First-principles data

Crystal & System & Theory & Remark & log10 of the site-normalized net reaction rate in s⁻¹ at 150 °C, with competing channels neglected & log10 of the site-normalized net reaction rate in s⁻¹ at 250 °C, with competing channels neglected & log10 of the site-normalized net reaction rate in s⁻¹ at 350 °C, with competing channels neglected \\
\hline
amorphous SiO2 with 4.1 OH per 100 Å² of surface & reaction [C2H3O2]* + HfI4 → I* + [C2H3O2]HfI3 at a full inhibitor layer of acetic acid (bound by AcOH + OH* → C2H3O2* + H2O; 3.4 per nm²), 1.45 nm² surface unit cell, gas-phase pressure of 10 Pa & transition-state theory on HSE06-D3(BJ)//r2SCAN+rVV10 & not checked against measurements; one patch of a glass that a learned potential made; the slab has a lower form; with estimated vibrations & -12.2 & -7.3 & -4.5 \\